Mn3ZnC [Pm-3m] by PBEsol → magnetic moment 1.1 μB/atom [experimental value: saturation moment per atom 0.942 μB (cubic perovskite, ferromagnetic cubic phase, extrapolated from 231 K)]
TiWMo2Si8 [Pmmm] by r2SCAN → electron-phonon coupling constant λ 0.204, electrons' mean free path at 300 K 12.86 nm
MgSe [P4_2/mnm, #136], under +3.38% shear between [001] and [110] by r2SCAN → calculated band gap 3.3 eV [experimental value: unstrained MgSe (zinc blende, F-43m): band gap 4.05 eV (300 K)]
Y2PtAl [Amm2, #38] by HSE06 → volume 24 Å³/atom
CuIn2 [P4/nmm, #129] by r2SCAN (remark: doubtful) → density of states within about 0.2 eV of the Fermi level 0.357 states/eV per atom
GeSiC2 [R3m, #160], at a pressure of 10 GPa by r2SCAN → lowest optical phonon at the zone centre (negative if imaginary) 168.4 cm⁻¹, lattice thermal conductivity along the c axis at 300 K 169.8 W/(m K)
Al6As5Sb [P3m1, #156], +3% biaxial strain in (0001), no Poisson relaxation by vdW-DF3-opt2 → calculated band gap 0.5 eV
ZrVS3Se [P3m1, #156] by rVV10 → bulk modulus 39 GPa